Computed values

CrVO5 (space group Pnma) was studied in r2SCAN+U, where its total magnetic moment per atom equals 0.00 μ_B/atom.
Within r2SCAN+rVV10, Cu2NpRb2Te4 (space group C2/m) is found to have a total magnetic moment per atom of 0.00 μ_B/atom.
Cl13Fr2 (space group P-1) was studied in r2SCAN+rVV10, where its total magnetic moment per atom equals 0.00 μ_B/atom.
MnRb2S3 (space group Cmce) was studied in r2SCAN+rVV10, where its total magnetic moment per atom equals 0.50 μ_B/atom.
CsCu2Mn3Te6 (space group C2/m) was studied in r2SCAN+rVV10, where its total magnetic moment per atom equals 1.00 μ_B/atom.
Within DFT-r2SCAN, AsMgMn (space group P4/nmm) is found to have a total magnetic moment per atom of 0.00 μ_B/atom.
Within DFT-r2SCAN, BaBi4Cu3O12 (space group Im-3) is found to have a total magnetic moment per atom of 0.00 μ_B/atom.
Within r2SCAN+U, FeMg3Mo4O24Sr8 (space group C2/m) is found to have a total magnetic moment per atom of 0.00 μ_B/atom.
Within DFT-r2SCAN, MnPdS2 (space group R-3m) is found to have a total magnetic moment per atom of 0.00 μ_B/atom.
Within DFT-r2SCAN, Al3Hf2Ir (space group P63/mmc) is found to have a total magnetic moment per atom of 0.20 μ_B/atom.
Within DFT-r2SCAN, face-centered cubic nickel is found to have a total magnetic moment per atom of 0.74 μ_B/atom. Experiment gives Ni (Fm-3m) a saturation moment per atom of 0.61 μB (fcc, 0 K).
B2Fe7Y3 (space group P63/mmc) was studied in DFT-r2SCAN, where its total magnetic moment per atom equals 1.10 μ_B/atom.